AlPd6V (P4/mmm), gap: HSE06, wavelength: 365, period: 100, width: 30, height: 150 by Meep, on PBEsol -> wire-grid PER at 365 nm 28.5 dB, transmittance of the wire-grid polariser at a wavelength of 365 nm 71 %